According to r²SCAN+rVV10 shifted to the HSE06 gap, C7H5NOS [P-1] has an optical absorption edge at 1 μm⁻¹ (direct transitions only) of 3.68 eV, a computed excess of the optical onset over the energy gap of 0.02 eV, an optical absorption edge at 10 μm⁻¹ (direct transitions only) of 3.93 eV, a 589 nm absorption coefficient due to k-conserving transitions of 0.00 per μm and a maximum theoretical PV efficiency for a 0.5-micrometer-thick absorber (direct absorption only) of 0.6 %.